DFT-r2SCAN predicts that Ir3Rh in I4/mmm has an average interband ε₂ between 800 and 2500 nm of 60.
DFT-r2SCAN predicts that AgRhCa6Sr2 in Fm-3m has an average interband ε₂ between 800 and 2500 nm of 25.
DFT-r2SCAN predicts that Al2AuNi2 in P4/mbm has an average interband ε₂ between 800 and 2500 nm of 20.
DFT-r2SCAN predicts that Au4PtMg in C2/c has an average interband ε₂ between 800 and 2500 nm of 30.
DFT-r2SCAN predicts that CuPt3La2P4 in P-4m2 has an average interband ε₂ between 800 and 2500 nm of 29.
DFT-r2SCAN gives Pd3CaB in Cmcm an average interband ε₂ between 800 and 2500 nm of 24.
DFT-r2SCAN predicts that Pd3Se in Cmcm has an average interband ε₂ between 800 and 2500 nm of 41.
DFT-r2SCAN gives AgPt2Pd4 in R-3m an average interband ε₂ between 800 and 2500 nm of 46.
DFT-r2SCAN gives Hf5ZnIn4 in P4/mmm an average interband ε₂ between 800 and 2500 nm of 28.
DFT-r2SCAN gives Rh7Y3As4 in C2/m an average interband ε₂ between 800 and 2500 nm of 31.
DFT-r2SCAN gives Zr3PdZn2 in P4mm an average interband ε₂ between 800 and 2500 nm of 35.
DFT-r2SCAN predicts that Ga2Cu5Ti in P4/mmm has an average interband ε₂ between 800 and 2500 nm of 29.